Computed values

Cu<sub>2</sub>WSe<sub>4</sub> (copper tungsten selenide) (space group No. 111) was studied in r²SCAN and r²SCAN+rVV10, where its frequency of the highest polar LO mode equals 309 cm-1.
ClO<sub>2</sub>PbSb (space group No. 63) was studied in r2SCAN meta-GGA, where its frequency of the highest polar LO mode equals 603 cm-1.
NiMoO<sub>4</sub> (nickel molybdate) (space group No. 63) was studied in r²SCAN+U and HSE06, where its frequency of the highest polar LO mode equals 993 cm-1.
Within r²SCAN+U and HSE06, Co<sub>2</sub>(PO<sub>4</sub>)(OH) (cobalt hydroxyphosphate) (space group No. 58) is found to have a frequency of the highest polar LO mode of 3766 cm-1.
Within r²SCAN and r²SCAN+rVV10, PdGeO4 (space group C2/m) is found to have a frequency of the highest polar LO mode of 678 cm-1.
CrI2 (space group C2/m) was studied in r²SCAN+U+rVV10 and HSE06, where its frequency of the highest polar LO mode equals 243 cm-1.
Within r2SCAN meta-GGA, GeO<sub>6</sub>Te<sub>2</sub> (space group No. 14) is found to have a frequency of the highest polar LO mode of 798 cm-1.
Within r²SCAN+U and HSE06, Fe<sub>2</sub>Ga<sub>3</sub>O<sub>12</sub>Y<sub>3</sub> garnet is found to have a frequency of the highest polar LO mode of 715 cm-1.
Within r²SCAN+U and HSE06, Ni<sub>9</sub>O<sub>10</sub> (space group No. 2) is found to have a frequency of the highest polar LO mode of 626 cm-1.
Within r²SCAN and PBEsol+U, GaMo<sub>4</sub>Se<sub>4</sub>Te<sub>4</sub> (space group No. 216) is found to have a frequency of the highest polar LO mode of 323 cm-1.
GePSb (space group No. 6) was studied in r²SCAN and r²SCAN+rVV10, where its frequency of the highest polar LO mode equals 376 cm-1.
Within r²SCAN and HSE06, EuF<sub>7</sub>Sn (space group No. 4) is found to have a frequency of the highest polar LO mode of 642 cm-1.
Within r²SCAN+U and HSE06, Cr<sub>3</sub>O<sub>10</sub>Sr<sub>4</sub> (space group No. 139) is found to have a frequency of the highest polar LO mode of 761 cm-1.
Within r²SCAN+rVV10 and PBEsol+U, CsMnSb (space group P4/nmm) is found to have a frequency of the highest polar LO mode of 192 cm-1.
Within r²SCAN and HSE06, NaO<sub>3</sub> (sodium ozonide) (space group No. 44) is found to have a frequency of the highest polar LO mode of 1101 cm-1.
BRbS<sub>3</sub> (space group No. 14) was studied in r2SCAN meta-GGA, where its frequency of the highest polar LO mode equals 751 cm-1.
AgWSbO6 (space group P-31c) was studied in r2SCAN meta-GGA, where its frequency of the highest polar LO mode equals 688 cm-1.
Within r²SCAN and r²SCAN+rVV10, K<sub>3</sub>Se<sub>4</sub>Ta (space group No. 62) is found to have a frequency of the highest polar LO mode of 302 cm-1.
BiNi<sub>2</sub>O<sub>6</sub>Sc (space group No. 146) was studied in r²SCAN+U and HSE06, where its frequency of the highest polar LO mode equals 650 cm-1.
Within r2SCAN meta-GGA, 3R-copper indium oxide is found to have a frequency of the highest polar LO mode of 715 cm-1.
ordered Mg<sub>0.75</sub>Cd<sub>0.25</sub>O (space group No. 47) was studied in r2SCAN meta-GGA, where its frequency of the highest polar LO mode equals 667 cm-1.
AlCa<sub>3</sub>Na<sub>3</sub>P<sub>4</sub> (space group No. 186) was studied in r2SCAN meta-GGA, where its frequency of the highest polar LO mode equals 435 cm-1.
Nd2MgRuO6 (space group P21/c) was studied in r²SCAN and HSE06, where its frequency of the highest polar LO mode equals 712 cm-1.
huntite-type erbium iron borate (space group No. 155) was studied in r²SCAN+U and HSE06, where its frequency of the highest polar LO mode equals 1428 cm-1.